Simulation summary

bare molybdenum (110) substrate, band of the symmetric Mo-C stretch of CH2 bonded to C and two Mo (mixed with the skeletal bend at CH2 bonded to C and three Mo; one mode per cell) at the reacting site after the step Et* → CH2=CH2* + H* (earlier: Et is adsorbed alone), computational cell 1.1 nm² in area by DFT-PBEsol (remark: not checked against measurements; the product may have lower forms) => surface-normal component of the infrared intensity per cell 0.0 km/mol